DFT results

Task: estimate the GGA-PBEsol result for Hg2MgSe2Te [No. 36] (remark: without LO-TO splitting).
Answer: highest-frequency Γ mode without LO–TO splitting 275 cm⁻¹

Q: What does r²SCAN give for BeInAlTe4 [I-4]?
A: The C33 is 56.03 GPa, the C44 is 29.22 GPa, the maximum zone-centre vibrational frequency of the computational cell is 427.4 cm⁻¹, the VRH Poisson's ratio is 0.252, the longitudinal sound speed in the polycrystalline material is 3.568 km s⁻¹ and the transverse elastic wave velocity in the polycrystal is 2.056 km s⁻¹.